Compound  System  Theory  Remark  Result
perovskite SrTiO3 with 1 Mg for Ti and 2 La for Sr in 4 formula units  lowest arrangement found, stress-free, space group P1, pseudocubic axes a ≤ b ≤ c, single domain at 0 K and fixed strain  LDA  the same calculation in r2SCAN+rVV10 missed its lab check; the cell is polar, so this may be a frozen ferroelectric's response; omits the quantum motion that keeps real SrTiO3 non-polar  ε_r along c between E = −1 and +1 MV/cm 86.6; field-induced polarization at 1 MV/cm along c (stiffer field polarity) 7.29 μC/cm2; capacitive energy density on charging to 1 MV/cm along +c or −c, whichever is dielectrically stiffer 3.39 J/cm³; field-induced polarization at 1 MV/cm along c (softer field polarity) 7.87 μC/cm2; volumetric energy density stored on charging to 1 MV/cm along c with the softer bias polarity 3.75 J/cm³
anatase TiO2  (001) film at -3% biaxial strain, space group I41/amd, the ideal anatase cell's axes a ≤ b, single domain at 0 K and fixed strain  GGA-PBEsol  the same calculation in r2SCAN+rVV10 missed its lab check  effective out-of-plane k value over ±1 MV/cm 28.2; electric-field-induced polarisation normal to the film plane at 1 MV/cm 2.41 μC/cm2; energy-storage density W at 1 MV/cm normal to the film 1.21 J/cm³
rock-salt MgO with 2 Be for Mg in 16 formula units  one quasi-random cell, (111) film at -1% biaxial strain, space group P1, pseudocubic axes a ≤ b ≤ c, single domain at 0 K and fixed strain  r²SCAN+rVV10 with PBEsol's Born charges and ε∞  not checked against measurements; r2SCAN+rVV10 misses the rise in permittivity seen in real (Be,Mg)O films  effective out-of-plane k value over ±1 MV/cm 9.30; electric-field-induced polarisation normal to the film plane at 1 MV/cm 0.74 μC/cm2; energy-storage density W at 1 MV/cm normal to the film 0.37 J/cm³
Ca2ZrO4 (Ruddlesden-Popper)  stress-free, space group Pbca, the ideal Ruddlesden-Popper cell's axes a ≤ b, single domain at 0 K and fixed strain  r²SCAN+rVV10 with PBEsol's Born charges and ε∞  not checked against measurements  effective k value along b over ±1 MV/cm 22.7; induced polarisation along the b axis at 1 MV/cm 1.92 μC/cm2; stored energy density ∫E dP from 0 to 1 MV/cm along b 0.96 J/cm³
rutile TiO2–SiO2 with (101) superlattice ordering  single-domain P21/c phase at 0 K, repeating sequence of 2 and 1 cation layers, strain clamped at the stress-free state, undistorted rutile axes  LDA  the same calculation in r2SCAN+rVV10 missed its lab check; undoped rutile TiO2 comes out much too soft  out-of-plane dielectric constant between fields of ±1 MV/cm 35.5; ΔP_⊥ at an out-of-plane field of 1 MV/cm 3.05 μC/cm2; stored energy density ∫E dP from 0 to 1 MV/cm normal to the layers 1.53 J/cm³
perovskite modification of PbTiO3  (001) film at +1% biaxial strain, space group Amm2, pseudocubic axes a ≤ b, single domain at 0 K and fixed strain  GGA-PBEsol  the same calculation in r2SCAN+rVV10 missed its lab check; the cell is polar, so this may be a frozen ferroelectric's response  effective out-of-plane k value over ±1 MV/cm 163; electric-field-induced polarisation normal to the film plane at 1 MV/cm 14.37 μC/cm2; energy-storage density W at 1 MV/cm normal to the film 6.94 J/cm³
perovskite modification of SrSnO3  monodomain (110) epilayer at 0 K, +2% equibiaxial strain, Pnma, pseudocubic a ≤ b, fixed-strain boundary conditions  GGA-PBEsol  not checked against measurements  effective out-of-plane k value over ±1 MV/cm 16.4; electric-field-induced polarisation normal to the film plane at 1 MV/cm 1.37 μC/cm2; energy-storage density W at 1 MV/cm normal to the film 0.69 J/cm³
rutile TiO2 with 1 Ti replaced by Zn and 1 oxygen vacancy in a supercell of 8 formula units  stress-free monoclinic cell (Cm), most stable ordering examined, axes of the rutile prototype with a ≤ b, constant-strain values for one domain at 0 K  LDA  the same calculation in r2SCAN+rVV10 missed its lab check; the cell is polar, so this may be a frozen ferroelectric's response; undoped rutile TiO2 comes out much too soft  ε_r along c between E = −1 and +1 MV/cm 74.9; field-induced polarization at 1 MV/cm along c (stiffer field polarity) 6.31 μC/cm2; capacitive energy density on charging to 1 MV/cm along +c or −c, whichever is dielectrically stiffer 3.07 J/cm³; field-induced polarization at 1 MV/cm along c (softer field polarity) 6.77 μC/cm2; volumetric energy density stored on charging to 1 MV/cm along c with the softer bias polarity 3.36 J/cm³
perovskite SrTiO3  (001) film clamped to the lattice of SrIrO3, space group Ima2, pseudocubic axes a ≤ b, single domain at 0 K and fixed strain  r²SCAN+rVV10 with PBEsol's Born charges and ε∞  this method missed its lab check; the cell is polar, so this may be a frozen ferroelectric's response; omits the quantum motion that keeps real SrTiO3 non-polar  effective out-of-plane k value over ±1 MV/cm 155; electric-field-induced polarisation normal to the film plane at 1 MV/cm 13.67 μC/cm2; energy-storage density W at 1 MV/cm normal to the film 5.90 J/cm³
rutile TiO2 with 2 Y for Ti and 1 O vacancy in 24 formula units  lowest arrangement found, stress-free, space group P1, the ideal rutile cell's axes a ≤ b, single domain at 0 K and fixed strain  LDA  the same calculation in r2SCAN+rVV10 missed its lab check; the rutile cell can't hold a distortion that may lower it; the cell is polar, so this may be a frozen ferroelectric's response; undoped rutile TiO2 comes out much too soft  ε_r along c between E = −1 and +1 MV/cm 209; field-induced polarization at 1 MV/cm along c (stiffer field polarity) 16.53 μC/cm2; capacitive energy density on charging to 1 MV/cm along +c or −c, whichever is dielectrically stiffer 7.39 J/cm³; field-induced polarization at 1 MV/cm along c (softer field polarity) 20.27 μC/cm2; volumetric energy density stored on charging to 1 MV/cm along c with the softer bias polarity 8.10 J/cm³
perovskite cell of 8 CaTiO3 units with 3 of its titanium atoms replaced by hafnium  single quasirandom supercell, lattice fixed at its zero-stress parameters, P1 symmetry, a ≤ b ≤ c in pseudocubic notation, single-domain state at 0 K  GGA-PBEsol  the same calculation in r2SCAN+rVV10 missed its lab check; the field probably drives it into or near another form; the cell is polar, so this may be a frozen ferroelectric's response; r2SCAN+rVV10 overestimates undoped CaTiO3's permittivity  a-axis relative permittivity between −1 and +1 MV/cm 91.6; induced polarization P_ind (1 MV/cm, E ∥ a, stiffer sense) 5.43 μC/cm2; energy-storage density W at E = 1 MV/cm (E ∥ a, stiffer sense) 2.58 J/cm³; induced polarization along the a axis at 1 MV/cm for the softer field polarity 10.61 μC/cm2; energy-storage density W at E = 1 MV/cm (E ∥ a, softer sense) 5.65 J/cm³
(La, N) co-substituted perovskite SrHfO3 (1 La on Sr sites and 1 N on O sites per 8 formula units)  0 K clamped monodomain response, lowest-energy atomic arrangement found, zero-stress geometry in Pm, axes a_pc ≤ b_pc ≤ c_pc  GGA-PBEsol  not checked against measurements; the cell is polar, so this may be a frozen ferroelectric's response  ε_r along c between E = −1 and +1 MV/cm 33.4; induced polarization along c at 1 MV/cm 2.87 μC/cm2; volumetric capacitive energy density at 1 MV cm⁻¹ along c 1.44 J/cm³
TiO2 in its rutile form  (100) film clamped to the lattice of SnO2, space group Pnn2, the ideal rutile cell's axes, single domain at 0 K and fixed strain  r²SCAN+rVV10 with PBEsol's Born charges and ε∞  this method missed its lab check; the cell is polar, so this may be a frozen ferroelectric's response; undoped rutile TiO2 comes out much too soft  effective out-of-plane k value over ±1 MV/cm 52.0; electric-field-induced polarisation normal to the film plane at 1 MV/cm 4.51 μC/cm2; energy-storage density W at 1 MV/cm normal to the film 2.25 J/cm³
periodically repeated stack of (001)-oriented TiO2 and SnO2 layers on a common anatase lattice  1 and 1 cation planes in turn, stress-free, space group I-4m2, the ideal anatase cell's axes a ≤ b, single domain at 0 K and fixed strain  GGA-PBEsol  the same calculation in r2SCAN+rVV10 missed its lab check  out-of-plane dielectric constant between fields of ±1 MV/cm 13.7; ΔP_⊥ at an out-of-plane field of 1 MV/cm 1.13 μC/cm2; stored energy density ∫E dP from 0 to 1 MV/cm normal to the layers 0.56 J/cm³
perovskite SrTiO3 with 1 Zr for Ti in 4 formula units  (001) film at +2% biaxial strain, space group P1, pseudocubic axes a ≤ b, single domain at 0 K and fixed strain  r²SCAN+rVV10 with PBEsol's Born charges and ε∞  this method missed its lab check; for one orientation of the dopants; seems to include a switch that may be irreversible; the cell is polar, so this may be a frozen ferroelectric's response; omits the quantum motion that keeps real SrTiO3 non-polar  effective out-of-plane k value over ±1 MV/cm 159; electric-field-induced polarisation at 1 MV/cm along the stiffer of the two film-normal directions 4.92 μC/cm2; dielectric energy storage density under 1 MV/cm perpendicular to the film for the stiffer field sign 2.28 J/cm³
rutile TiO2 with 1 Y for Ti and 1 interstitial Li in 8 formula units  lowest arrangement found, stress-free, space group P1, the ideal rutile cell's axes a ≤ b, single domain at 0 K and fixed strain  LDA  the same calculation in r2SCAN+rVV10 missed its lab check; the cell is polar, so this may be a frozen ferroelectric's response; undoped rutile TiO2 comes out much too soft  ε_r along c between E = −1 and +1 MV/cm 77.6; field-induced polarization at 1 MV/cm along c (stiffer field polarity) 6.44 μC/cm2; capacitive energy density on charging to 1 MV/cm along +c or −c, whichever is dielectrically stiffer 3.15 J/cm³; field-induced polarization at 1 MV/cm along c (softer field polarity) 7.14 μC/cm2; volumetric energy density stored on charging to 1 MV/cm along c with the softer bias polarity 3.64 J/cm³
perovskite cell of 8 SrHfO3 units with 1 of its hafnium atoms replaced by silicon  zero-stress R-3 structure, a_pc ≤ b_pc ≤ c_pc, single domain, fixed strain, T = 0 K  LDA  not checked against measurements  ε_r along c between E = −1 and +1 MV/cm 35.9; induced polarization along c at 1 MV/cm 3.09 μC/cm2; volumetric capacitive energy density at 1 MV cm⁻¹ along c 1.54 J/cm³
(Nb, N) co-substituted perovskite SrTiO3 (1 Nb on Ti sites and 1 N on O sites per 8 formula units)  most stable configuration found, fully relaxed, P1 symmetry, pseudocubic a ≤ b ≤ c, clamped single-domain values at 0 K  LDA  the same calculation in r2SCAN+rVV10 missed its lab check; seems to include a switch that may be irreversible; the cell is polar, so this may be a frozen ferroelectric's response; omits the quantum motion that keeps real SrTiO3 non-polar  a-axis relative permittivity between −1 and +1 MV/cm 200; induced polarization P_ind (1 MV/cm, E ∥ a, stiffer sense) 10.55 μC/cm2; energy-storage density W at E = 1 MV/cm (E ∥ a, stiffer sense) 4.21 J/cm³; induced polarization along the a axis at 1 MV/cm for the softer field polarity 24.76 μC/cm2; energy-storage density W at E = 1 MV/cm (E ∥ a, softer sense) 5.40 J/cm³
anatase polymorph of TiO2 with 1 O-site vacancy and substitution of 1 Ti by Be per 12 formula units  Cm symmetry, lowest in energy of the configurations tested, zero-stress cell, axes as in ideal anatase (a ≤ b), single domain at constant strain and 0 K  LDA  the same calculation in r2SCAN+rVV10 missed its lab check  a-axis relative permittivity between −1 and +1 MV/cm 38.1; polarization change ΔP along a under an applied field of 1 MV/cm 3.29 μC/cm2; stored energy density at 1 MV/cm along a 1.64 J/cm³
Mg/F co-substituted rutile TiO2 (1 Ti-site Mg and 2 O-site F per 16 f.u.)  lowest arrangement found, stress-free, space group C2/m, the ideal rutile cell's axes a ≤ b, single domain at 0 K and fixed strain  LDA  the same calculation in r2SCAN+rVV10 missed its lab check; functionals disagree on whether it's polar; the soft mode is very sensitive to the pseudopotentials; undoped rutile TiO2 comes out much too soft  effective k value along b over ±1 MV/cm 122; induced polarisation along the b axis at 1 MV/cm 10.72 μC/cm2; stored energy density ∫E dP from 0 to 1 MV/cm along b 5.03 J/cm³
anatase TiO2 supercell of 8 formula units with 1 Zn and 2 Sb substituting for Ti  energetically most favorable arrangement found, stress-free cell (P2), referred to ideal anatase axes with a ≤ b, mechanically clamped single-domain response at 0 K  r²SCAN+rVV10 with PBEsol's Born charges and ε∞  this method missed its lab check  effective k value along b over ±1 MV/cm 30.2; change in b-axis polarization from 0 to 1 MV/cm, for the stiffer sign of the field 2.57 μC/cm2; energy stored per unit volume in a 1 MV/cm field along the stiffer of the ±b directions 1.28 J/cm³; change in polarization on applying 1 MV/cm along the softer of the ±b directions 2.59 μC/cm2; energy-storage density W at E = 1 MV/cm (E ∥ b, softer polarity) 1.28 J/cm³
perovskite modification of DyAlO3  Pnma (No. 62), zero-stress lattice, pseudocubic setting a ≤ b ≤ c, mechanically clamped single domain at 0 K  LDA  not checked against measurements  ε_r along c between E = −1 and +1 MV/cm 16.0; induced polarization along c at 1 MV/cm 1.33 μC/cm2; volumetric capacitive energy density at 1 MV cm⁻¹ along c 0.66 J/cm³
(In, Li) co-doped anatase TiO2 (1 In_Ti + 1 Li_i in 8 f.u.)  Cm symmetry, lowest in energy of the configurations tested, zero-stress cell, axes as in ideal anatase (a ≤ b), single domain at constant strain and 0 K  GGA-PBEsol  the same calculation in r2SCAN+rVV10 missed its lab check; the cell is polar, so this may be a frozen ferroelectric's response  effective k value along b over ±1 MV/cm 105; induced polarisation along the b axis at 1 MV/cm 9.24 μC/cm2; stored energy density ∫E dP from 0 to 1 MV/cm along b 3.57 J/cm³
Lu-doped rutile TiO2 with 1 Lu replacing Ti and 1 interstitial H per 8 formula units  configuration: lowest energy found, geometry: stress-free, space group: P1, axes: ideal rutile with a ≤ b, single domain, 0 K, fixed strain  r²SCAN+rVV10 with PBEsol's Born charges and ε∞  this method missed its lab check; undoped rutile TiO2 comes out much too soft  ε_r along c between E = −1 and +1 MV/cm 78.6; field-induced polarization at 1 MV/cm along c (stiffer field polarity) 6.76 μC/cm2; capacitive energy density on charging to 1 MV/cm along +c or −c, whichever is dielectrically stiffer 3.36 J/cm³; field-induced polarization at 1 MV/cm along c (softer field polarity) 6.97 μC/cm2; volumetric energy density stored on charging to 1 MV/cm along c with the softer bias polarity 3.48 J/cm³